Computed values

According to r2SCAN meta-GGA, high quartz (SiO2) (remark: has imaginary modes) has a softest phonon mode frequency (negative if unstable) of -73 cm^-1, a highest phonon frequency ω_max of 1269 cm^-1 and a highest long-wavelength LO phonon frequency ω_LO of 1269 cm^-1. According to r2SCAN meta-GGA, Mg2(O2)F5 (Cmmm) (remark: has imaginary modes) has a softest phonon mode frequency (negative if unstable) of -64 cm^-1 and a highest phonon frequency ω_max of 1792 cm^-1. At the r2SCAN+U level, F4 Fe1 K1 (Cmcm) (remark: has imaginary modes) shows a softest phonon mode frequency (negative if unstable) of -41 cm^-1, a highest phonon frequency ω_max of 629 cm^-1 and a highest long-wavelength LO phonon frequency ω_LO of 626 cm^-1. At the r2SCAN+U level, F6 Mn1 Nb1 (Fm-3m) (remark: has imaginary modes) shows a softest phonon mode frequency (negative if unstable) of -80 cm^-1, a highest phonon frequency ω_max of 661 cm^-1 and a highest long-wavelength LO phonon frequency ω_LO of 660 cm^-1. According to r2SCAN meta-GGA, AgInTeS4 (Imma) (remark: has imaginary modes) has a softest phonon mode frequency (negative if unstable) of -114 cm^-1 and a highest phonon frequency ω_max of 321 cm^-1. At the r2SCAN+U level, Sr2LaFe3O9 (P-3m1) (remark: has imaginary modes) shows a softest phonon mode frequency (negative if unstable) of -105 cm^-1. According to r2SCAN meta-GGA, Sr3NbO6 (P21/c) (remark: has imaginary modes) has a softest phonon mode frequency (negative if unstable) of -209 cm^-1. At the r2SCAN meta-GGA level, Al1 Mo2 O8 Tl1 (P-3m1) (remark: has imaginary modes) shows a softest phonon mode frequency (negative if unstable) of -22 cm^-1 and a highest phonon frequency ω_max of 1023 cm^-1. At the r2SCAN+U level, Ba1 Fe1 O4 Sr1 (Cmcm) (remark: has imaginary modes) shows a softest phonon mode frequency (negative if unstable) of -416 cm^-1. According to r2SCAN meta-GGA, Ba2 Cu5 F14 (C2/c) (remark: has imaginary modes) has a softest phonon mode frequency (negative if unstable) of -27 cm^-1, a highest phonon frequency ω_max of 577 cm^-1 and a highest long-wavelength LO phonon frequency ω_LO of 577 cm^-1. According to r2SCAN+U, TiTaMoO6 (P-31c) (remark: has imaginary modes) has a softest phonon mode frequency (negative if unstable) of -27 cm^-1 and a highest phonon frequency ω_max of 764 cm^-1. At the r2SCAN meta-GGA level, Ba1 C4 O12 Zn3 (R32) (remark: has imaginary modes) shows a softest phonon mode frequency (negative if unstable) of -34 cm^-1, a highest phonon frequency ω_max of 1608 cm^-1 and a highest long-wavelength LO phonon frequency ω_LO of 1608 cm^-1. At the r2SCAN meta-GGA level, Ca2 Ga1 Nb1 O6 (C2/m) (remark: has imaginary modes) shows a softest phonon mode frequency (negative if unstable) of -117 cm^-1 and a highest phonon frequency ω_max of 827 cm^-1. According to r2SCAN meta-GGA, Rb2SrCr2O8 (R-3m) (remark: has imaginary modes) has a softest phonon mode frequency (negative if unstable) of -61 cm^-1, a highest phonon frequency ω_max of 1017 cm^-1 and a highest long-wavelength LO phonon frequency ω_LO of 1017 cm^-1. At the r2SCAN+rVV10 level, Ba2 S5 Sn2 (C2/m) (remark: has imaginary modes) shows a softest phonon mode frequency (negative if unstable) of -198 cm^-1. According to r2SCAN meta-GGA, Al1 S4 Sr1 Y1 (P2_1/m) (remark: has imaginary modes) has a softest phonon mode frequency (negative if unstable) of -76 cm^-1, a highest phonon frequency ω_max of 528 cm^-1 and a highest long-wavelength LO phonon frequency ω_LO of 528 cm^-1.